With ωB97X-D3(BJ), we obtain for gaseous InCl2(iPr-amd)⁻ (doublet, anion of: dichloro(N,N'-diisopropylacetamidinato)indium) a widest Cl–In–N angle of 146 deg and a N–In–N valence angle of 57 deg.